Ba on Hf's site next to a vacancy of O in monoclinic HfO2 (P21/c) (charge -3, spin 1/2, on the O site with 3 Hf at a mean 2.08 Å, about C1 symmetry, nucleus: Hf with 7 O at 2.11 to 2.24 Å, 3.23 Å from the atom with the most spin) was studied in HSE06, where its net spin on the atom (in its Voronoi cell) equals 0.118 electrons, its net s spin on the atom (in its PAW sphere) equals 0.001 electrons, its net p spin on the atom (in its PAW sphere) equals 0.002 electrons and its net d spin on the atom (in its PAW sphere) equals 0.096 electrons.

A vanadium substitutional on Si next to a C vacancy in 4H-SiC (4H polytype, charge +1, spin 1, on the hexagonal site of C and the hexagonal site of Si, about C3v symmetry, nucleus: C with 3 Si at 1.86 to 1.89 Å and 1 V at 2.01 Å, 2.01 Å from the atom with the most spin, mean of 3 alike) was studied in r2SCAN on HSE06 geometries, where its net spin on the atom (in its Voronoi cell) equals -0.022 electrons.

The C–W complex (C_O–W_Hf) in ZrHfO₄ (Pc) (polar orthorhombic phase, Hf and Zr in alternate (001) planes, charge -1, spin 1/2, on the O site with 1 Hf and 2 Zr at a mean 2.11 Å, about C1 symmetry, nucleus: W with 1 C at 1.79 Å and 5 O at 2.02 to 2.35 Å, part of the defect and with the most spin) was studied in HSE06, where its net spin on the atom (in its Voronoi cell) equals 0.829 electrons, its net s spin on the atom (in its PAW sphere) equals 0.051 electrons, its net p spin on the atom (in its PAW sphere) equals 0.002 electrons, its net d spin on the atom (in its PAW sphere) equals 0.782 electrons and its net f spin on the atom (in its PAW sphere) equals -0.001 electrons.

The F–Y complex (F_O–Y_Zr) in monoclinic ZrO₂ (P2₁/c) (charge -1, spin 1/2, on the O site with 3 Zr at a mean 2.09 Å, about C1 symmetry, nucleus: Zr with 7 O at 2.05 to 2.30 Å, 3.31 Å from the atom with the most spin) was studied in HSE06, where its net spin on the atom (in its Voronoi cell) equals 0.061 electrons, its net s spin on the atom (in its PAW sphere) equals 0.003 electrons and its net d spin on the atom (in its PAW sphere) equals 0.042 electrons.

Within HSE06, a substitutional Au dopant next to the vanadium interstitial in Si (charge -1, spin 3/2, about C3v symmetry, nucleus: Au with 4 Si at 2.31 to 2.46 Å and 1 V at 2.61 Å, part of the defect, 2.61 Å from the atom with the most spin) (remark: sensitive to the k-mesh) is found to have a net spin on the atom (in its Voronoi cell) of -0.044 electrons, a net s spin on the atom (in its PAW sphere) of 0.006 electrons, a net p spin on the atom (in its PAW sphere) of -0.049 electrons and a net d spin on the atom (in its PAW sphere) of 0.028 electrons.